Simulation summary

Formula	Space group	Case	Theory	Remark	Result
MgPt6Pd	Fm-3m	-	HSE03	-	density of states within about 0.4 eV of the Fermi level 0.799 states/eV per atom
Sn2Te3	R-3m	Br substituting for Te (3-fold site), 1 in 21	hybrid DFT (HSE06)	-	density of states within about 0.4 eV of the Fermi level 0.406 states/eV per atom
Mg2InBi	P4/mmm	point defect Sn(Bi), 1 in 8	r2SCAN+SOC	-	density of states within about 0.4 eV of the Fermi level 0.353 states/eV per atom
Ti3FePd12	P-6m2	point defect V(Ti)^{×} (site 1 of 2), 48-atom cell	MS0	-	density of states within about 0.4 eV of the Fermi level 0.687 states/eV per atom; spin polarisation near the Fermi level -3.53 %; largest spin moment on one atom 3.568 μB
TaNbCSe2	Cm	-	DFT-LDA	-	density of states within about 0.4 eV of the Fermi level 0.241 states/eV per atom
Ti6PdSb	Pm-3	-	hybrid DFT (HSE06)	-	density of states within about 0.4 eV of the Fermi level 0.691 states/eV per atom; shear modulus (Hill average) 68.87 GPa; Young's modulus (Hill average) 177.4 GPa; elastic constant C11 243.8 GPa; elastic constant C12 87.25 GPa; elastic constant C44 63.22 GPa
LiScZrCoCu2Al3	Pm	-	hybrid DFT (HSE06)	-	density of states within about 0.4 eV of the Fermi level 0.517 states/eV per atom
TaNb2MoS8	Cm	-	vdW-DF2	-	density of states within about 0.4 eV of the Fermi level 0.600 states/eV per atom
CoPt4Ni3Si8	Pm	-	rev-vdW-DF2	-	density of states within about 0.4 eV of the Fermi level 0.264 states/eV per atom
YMnB4	Pbam	point defect Ti(Mn), 1 in 8	DFT (r2SCAN)	doubtful: the cell isn't fully relaxed	density of states within about 0.4 eV of the Fermi level 0.227 states/eV per atom; spin polarisation near the Fermi level 9.56 %; net spin moment of the cell 10.36 μB; largest spin moment on one atom 2.135 μB
PdAu6Cu	P4/mmm	-	r2SCAN+rVV10	-	density of states within about 0.4 eV of the Fermi level 0.295 states/eV per atom
Ca3Pt2Ga9	C2/m	point defect Ca(Pt)^{×}, 28-atom cell	DFT-LDA	-	density of states within about 0.4 eV of the Fermi level 0.293 states/eV per atom
LaAuSi	P-6m2	point defect Y(La), 1 in 8	SOGGA	-	density of states within about 0.4 eV of the Fermi level 0.681 states/eV per atom
MgTa3B8	P6/mmm	point defect V(Ta)^{×} (site 2 of 2), 48-atom cell	r2SCAN+SOC	-	density of states within about 0.4 eV of the Fermi level 0.229 states/eV per atom
La10Sn3Sb3	P-62m	point defect V(La)^{×} (next to 10 La, 3 Sb and 2 Sn), 32-atom cell	WC	-	density of states within about 0.4 eV of the Fermi level 1.046 states/eV per atom
Bi2O2Te	I4/mmm	point defect Cl(Te), 1 in 5	DFT (PBEsol)	-	density of states within about 0.4 eV of the Fermi level 0.131 states/eV per atom